First-principles data

## IrSi (space group Pnma), Au on Ir's site
PBEsol on r2SCAN geometries results
remark: not checked against measurements
solution energy (against bulk Au and bulk Ir): 0.99 eV

## HfN (space group Fm-3m), P trapped at a vacancy of Hf, P next to 1 N, including the vacancy's formation, P taken from P2 gas, removed Hf referred to the pure element
r2SCAN meta-GGA results
remark: not checked against measurements
solution energy (without zero-point energy): 4.13 eV
solution energy (with zero-point energy): 4.17 eV

## titanium disilicide (TiSi₂) (space group No. 63), lanthanum substituting for silicon (La_Si), lowest of the nonequivalent sites, elemental-reference or zero-vacancy-energy bounds for the rich limits, equilibrium with other compounds disregarded
RPBE on r2SCAN geometries results
remark: not checked against measurements
solution energy (Ti-rich, La from bulk La): 2.92 eV
solution energy (Si-rich, La from bulk La): 3.61 eV

## divanadium nitride (V₂N) (space group No. 162), beryllium substituting for vanadium (Be_V)
r2SCAN meta-GGA results
remark: not checked against measurements
solution energy (against bulk Be and bulk V): 1.90 eV

## moly disilicide (MoSi₂) (space group No. 139), rhodium substituting for molybdenum (Rh_Mo), chemical potentials bounded by the elemental phases or spontaneous vacancy formation, competing compounds not considered
optB86b-vdW on r2SCAN geometries results
remark: not checked against measurements; may not be converged with the cell's size
solution energy (Mo-rich, Rh from bulk Rh): 1.04 eV
solution energy (Si-rich, Rh from bulk Rh): -0.34 eV

## tungsten interstitial in amorphous Al₃O₃N, q = +4, midgap Fermi level, mean over the most stable site in each supercell
DD-PBE0 on r2SCAN geometries results
remark: not checked against measurements; a learned potential made the glass
solution energy (against a free W atom): -4.09 eV

## rhodium aluminide (RhAl) (space group No. 221), chromium substituting for aluminum (Cr_Al), chemical potentials bounded by the elemental phases or spontaneous vacancy formation, competing compounds not considered
RPBE on r2SCAN geometries results
remark: not checked against measurements
solution energy (Rh-rich, Cr from bulk Cr): -0.01 eV
solution energy (Al-rich, Cr from bulk Cr): 1.57 eV

## Mo3Si (space group Pm-3n), Sb on Mo's site
RPBE on r2SCAN geometries results
remark: not checked against measurements
solution energy (against bulk Sb and bulk Mo): 3.45 eV

## Mo (space group Im-3m), Os on Mo's site
RPBE on r2SCAN geometries results
remark: not checked against measurements
solution energy (against bulk Os): 0.52 eV

## Al (space group Fm-3m), interstitial P, most stable site, P next to 6 Al, host Al displaced off the lattice sites, P taken from PH3 with release of H2
PBEsol on rescaled r2SCAN geometries results
remark: not checked against measurements
solution energy (without zero-point energy): 2.12 eV
solution energy (with zero-point energy from r2SCAN): 1.94 eV

## Al₃Ni₂ (space group No. 164), gold substituting for aluminum (Au_Al), lowest-energy inequivalent site
PBEsol on r2SCAN geometries results
remark: not checked against measurements
solution energy (against bulk Au and bulk Al): 0.97 eV

## hafnium diboride (HfB₂) (space group No. 191), tungsten substituting for hafnium (W_Hf), chemical potentials bounded by the elemental phases or spontaneous vacancy formation, competing compounds not considered
r2SCAN meta-GGA results
remark: not checked against measurements; may not be converged with the cell's size
solution energy (Hf-rich, W from bulk W): 2.98 eV
solution energy (B-rich, W from bulk W): -0.23 eV

## tantalum diboride (TaB₂) (space group No. 191), bound Cl–vacancy pair, with the vacancy on the B site,, Cl coordinated by 1 B, vacancy formation energy included, Cl referenced to gas-phase Cl₂ and removed B to elemental B
PBEsol on rescaled r2SCAN geometries results
remark: not checked against measurements; the real crystal is probably full of vacancies, unlike this ideal one
solution energy (without zero-point energy): 8.09 eV
solution energy (with zero-point energy from r2SCAN): 8.13 eV

## nickel interstitial in amorphous HfSiO₄, q = +2, midgap Fermi level, mean over the most stable site in each supercell
HSE06 on r2SCAN geometries results
remark: not checked against measurements; a learned potential made the glass
solution energy (against a free Ni atom): -3.31 eV

## interstitial Ga atom in densified a-SiO₂, q = +1, midgap Fermi level, mean over the most stable site in each supercell
r2SCAN+rVV10 on r2SCAN geometries results
remark: not checked against measurements; the glass is a bond-switching model
solution energy (against bulk Ga): 0.88 eV
solution energy (against a free Ga atom): -2.15 eV

## Ti5Si3 (space group P63/mcm), Bi on Si's site
PBEsol on r2SCAN geometries results
remark: not checked against measurements
solution energy (against bulk Bi and bulk Si): 2.24 eV

## niobium diboride (NbB₂) (space group No. 191), magnesium substituting for niobium (Mg_Nb)
PBEsol on r2SCAN geometries results
remark: not checked against measurements
solution energy (against bulk Mg and bulk Nb): 1.15 eV

## molybdenum mononitride (MoN) (space group No. 62), tin substituting for molybdenum (Sn_Mo), chemical potentials bounded by the elemental phases or spontaneous vacancy formation, competing compounds not considered
PBEsol on r2SCAN geometries results
remark: not checked against measurements; the perfect host can distort, which makes this less sure
solution energy (Mo-rich, Sn from bulk Sn): 4.25 eV
solution energy (N-rich, Sn from bulk Sn): 3.18 eV

## an extra Si atom in amorphous ZrB2, relaxed from the largest voids, mean over sites
RPBE on r2SCAN geometries results
remark: not checked against measurements; a learned potential made the glass
solution energy (against bulk Si): 0.31 eV

## V2AlC (space group P63/mmc), interstitial Ga
PBEsol on r2SCAN geometries results
remark: not checked against measurements
solution energy (against bulk Ga): 3.02 eV

## an extra Ru atom in amorphous WO3, charge +3, Fermi level at mid-gap, mean over cells' lowest sites
HSE06 on r2SCAN geometries results
remark: not checked against measurements; a learned potential made the glass; the glass settled further in some cells
solution energy (against a free Ru atom): -8.04 eV

## niobium subnitride (Nb₂N) (space group No. 162), bismuth substituting for nitrogen (Bi_N), lowest of the nonequivalent sites, elemental-reference or zero-vacancy-energy bounds for the rich limits, equilibrium with other compounds disregarded
r2SCAN meta-GGA results
remark: not checked against measurements
solution energy (Nb-rich, Bi from bulk Bi): 7.47 eV
solution energy (N-rich, Bi from bulk Bi): 10.63 eV

## potassium interstitial in amorphous W₄N, relaxed from the largest voids, site-averaged
RPBE on r2SCAN geometries results
remark: not checked against measurements; a learned potential made the glass
solution energy (against bulk K): 4.47 eV

## NiAl (space group Pm-3m), Os on Ni's site, rich limits set by the pure elements or spontaneous vacancies, ignoring other compounds
RPBE on r2SCAN geometries results
remark: not checked against measurements
solution energy (Ni-rich, Os from bulk Os): 0.56 eV
solution energy (Al-rich, Os from bulk Os): -0.48 eV